Simulation summary

The (001) facet of orthorhombic BaCaSn in #62 (film thickness 19.1 Å) was studied in r²SCAN, where its E$_{surf}$ equals 0.6 J m-2.